First-principles data

formula	symmetry	method	result	measured
Sr<sub>2</sub>InAlO<sub>5</sub>	Pbcn	r2SCAN meta-GGA	density 5.02 g/cm3; cohesive energy 5.46 eV atom⁻¹	-
ReFeNi<sub>2</sub>	P-1	r2SCAN meta-GGA	density 12.46 g/cm3; energy above the convex hull of competing phases 78 meV per atom; cohesive energy 5.42 eV atom⁻¹; electronic density of states at the Fermi level N(E<sub>F</sub>) 0.74 per eV per atom	-
Al<sub>5</sub>BiP<sub>4</sub>	Cc	r²SCAN+rVV10	density 3.49 g/cm3; energy above the convex hull of competing phases 60 meV per atom; cohesive energy 4.07 eV atom⁻¹	-
Cu<sub>5</sub>Ga<sub>3</sub>	Pmm2	DFT (PBEsol)	density 8.71 g/cm3; energy above the convex hull of competing phases 36 meV per atom; electronic density of states at the Fermi level N(E<sub>F</sub>) 0.23 per eV per atom	-
VMoS<sub>4</sub>F	P1	r²SCAN+rVV10	density 3.90 g/cm3; energy above the convex hull of competing phases 73 meV per atom; cohesive energy 4.74 eV atom⁻¹; electronic density of states at the Fermi level N(E<sub>F</sub>) 0.25 per eV per atom	-
Sn<sub>2</sub>VO<sub>6</sub>	P2<sub>1</sub>/c	r²SCAN+U+rVV10	density 6.31 g/cm3; energy above the convex hull of competing phases 16 meV per atom	-
Ga<sub>2</sub>SiO<sub>3</sub>	Cmc2<sub>1</sub>	r2SCAN meta-GGA	density 4.53 g/cm3; energy above the convex hull of competing phases 186 meV per atom; cohesive energy 5.06 eV atom⁻¹; electronic density of states at the Fermi level N(E<sub>F</sub>) 0.14 per eV per atom	-
ScGa<sub>5</sub>As	Pc	r2SCAN meta-GGA	density 5.62 g/cm3; energy above the convex hull of competing phases 69 meV per atom; cohesive energy 3.40 eV atom⁻¹; electronic density of states at the Fermi level N(E<sub>F</sub>) 0.29 per eV per atom	-
CoCrZrO<sub>5</sub>	P4/nmm	r²SCAN+U	density 4.66 g/cm3; energy above the convex hull of competing phases 264 meV per atom	-
TiIr2O6	Pbcn	r2SCAN meta-GGA	density 9.28 g/cm3; energy above the convex hull of competing phases 103 meV per atom; cohesive energy 5.64 eV atom⁻¹	-
CsInTe2	C2/c	r²SCAN+rVV10	density 4.87 g/cm3; energy above the convex hull of competing phases -66 meV per atom; cohesive energy 3.02 eV atom⁻¹	-
CaAs<sub>2</sub>Se<sub>4</sub>	C2	r2SCAN meta-GGA	density 4.18 g/cm3; energy above the convex hull of competing phases 68 meV per atom; cohesive energy 3.26 eV atom⁻¹	-
CsNa<sub>2</sub>YBi<sub>2</sub>	P-3m1	r2SCAN meta-GGA	density 5.26 g/cm3; energy above the convex hull of competing phases 117 meV per atom; cohesive energy 2.55 eV atom⁻¹	-
Hf3TiN5	Cm	r2SCAN meta-GGA	density 9.84 g/cm3; energy above the convex hull of competing phases 19 meV per atom; cohesive energy 7.17 eV atom⁻¹; electronic density of states at the Fermi level N(E<sub>F</sub>) 0.13 per eV per atom	-
K14(Se3)(PO4)4	P1	r2SCAN meta-GGA	density 2.85 g/cm3; energy above the convex hull of competing phases 21 meV per atom; cohesive energy 4.29 eV atom⁻¹	-
PtTi2Te4	P21/m	r²SCAN+rVV10	density 7.47 g/cm3; energy above the convex hull of competing phases 101 meV per atom; cohesive energy 4.41 eV atom⁻¹; electronic density of states at the Fermi level N(E<sub>F</sub>) 0.46 per eV per atom	-
Ba4CaGd3Y4O15	Pm	r2SCAN meta-GGA	density 6.16 g/cm3; energy above the convex hull of competing phases 55 meV per atom; cohesive energy 6.41 eV atom⁻¹	-
LiAgFeNbO<sub>5</sub>	C2	r2SCAN meta-GGA	density 5.22 g/cm3; energy above the convex hull of competing phases 58 meV per atom; cohesive energy 5.30 eV atom⁻¹	-
CuAlO3	Fddd	r²SCAN+U	density 4.82 g/cm3; energy above the convex hull of competing phases 171 meV per atom	-
1T-HfTe<sub>2</sub>	-	r²SCAN+rVV10	density 7.78 g/cm3; energy above the convex hull of competing phases -125 meV per atom; cohesive energy 4.88 eV atom⁻¹; electronic density of states at the Fermi level N(E<sub>F</sub>) 0.12 per eV per atom	-
SnMo<sub>2</sub>O<sub>7</sub>	Cmmm	r²SCAN+rVV10	density 5.28 g/cm3; energy above the convex hull of competing phases 215 meV per atom; cohesive energy 5.40 eV atom⁻¹; electronic density of states at the Fermi level N(E<sub>F</sub>) 0.28 per eV per atom	-
Ir<sub>2</sub>VO<sub>7</sub>	Pnma	r²SCAN+rVV10	density 8.14 g/cm3; energy above the convex hull of competing phases 62 meV per atom; cohesive energy 5.42 eV atom⁻¹; electronic density of states at the Fermi level N(E<sub>F</sub>) 0.25 per eV per atom	-
zavaritskite (BiOF)	-	r2SCAN meta-GGA	density 9.31 g/cm3; energy above the convex hull of competing phases -23 meV per atom; cohesive energy 3.94 eV atom⁻¹	density = 9.21 g/cm³ (zavaritskite, calculated from X-ray cell)
Mo<sub>2</sub>MnB<sub>4</sub>	Immm	r2SCAN meta-GGA	density 7.31 g/cm3; energy above the convex hull of competing phases 98 meV per atom; cohesive energy 5.99 eV atom⁻¹; electronic density of states at the Fermi level N(E<sub>F</sub>) 0.36 per eV per atom	-
CuInZrTe4	Pc	r²SCAN+rVV10	density 6.18 g/cm3; energy above the convex hull of competing phases 141 meV per atom; cohesive energy 3.76 eV atom⁻¹	-
Si3BP5	P-3m1	r²SCAN+rVV10	density 2.53 g/cm3; energy above the convex hull of competing phases 84 meV per atom; cohesive energy 4.44 eV atom⁻¹; electronic density of states at the Fermi level N(E<sub>F</sub>) 0.06 per eV per atom	-
D03 Mn<sub>3</sub>Si	-	r2SCAN meta-GGA	density 7.12 g/cm3; energy above the convex hull of competing phases 80 meV per atom; cohesive energy 3.79 eV atom⁻¹; electronic density of states at the Fermi level N(E<sub>F</sub>) 0.52 per eV per atom	density = 6.71 g/cm³ (low temperature form, pycnometry)
Sr<sub>2</sub>B	I4/mmm	r2SCAN meta-GGA	density 2.68 g/cm3; cohesive energy 3.45 eV atom⁻¹; electronic density of states at the Fermi level N(E<sub>F</sub>) 0.35 per eV per atom	-
Zn<sub>2</sub>Ti<sub>2</sub>O<sub>5</sub>	C2/m	r²SCAN+U	density 4.73 g/cm3; energy above the convex hull of competing phases 53 meV per atom; electronic density of states at the Fermi level N(E<sub>F</sub>) 0.04 per eV per atom	-
ZnGaPS	Pbcn	r²SCAN+rVV10	density 3.90 g/cm3; cohesive energy 3.47 eV atom⁻¹	-
kagome-staircase Mn<sub>3</sub>V<sub>2</sub>O<sub>8</sub>	-	r²SCAN+U	density 4.24 g/cm3; energy above the convex hull of competing phases -18 meV per atom	-
ZrWO<sub>5</sub>	P-1	r²SCAN+rVV10	density 6.97 g/cm3; energy above the convex hull of competing phases 37 meV per atom; cohesive energy 7.01 eV atom⁻¹	-